Simulation summary

Calculations on Si on C's site in B4C [Cm] (on the 2a site with 6 B neighbours at a mean 1.74 Å, with the pure elements as reservoirs) with rev-vdW-DF2 with HSE06 band edges (remark: not checked against measurements) yield a formation energy with Fermi level in mid gap of 1.44 eV and a most stable charge with Fermi level in mid gap of 0.00 e.

With PBEsol on rescaled r²SCAN geometries, we obtain for an unsupported 1.79-nm-thick nanosheet with (110) faces, made of W (tungsten) [Im-3m, no. 229] (8-layer slab) a density of states at the Fermi level of 0.595 states/(eV atom).

With RPBE on r²SCAN geometries, we obtain for Ir on Cu's site at the top of the slip by 1/2[1-10] on (110) in Cu [Fm-3m] (remark: not checked against measurements) a segregation energy (on the site nearest the fault plane, negative if bound) of 0.269 eV and a segregation energy (on the lowest site near the fault, negative if bound) of 0.007 eV.

Calculations on the etch reaction MgO(s) + 2 HCl(g) + 2 PMe3(g) → MgCl2(PMe3)2(g) + H2O(g) of MgO (bulk) [Fm-3m] with r²SCAN+rVV10 yield an overall reaction energy per atom removed of -0.66 eV.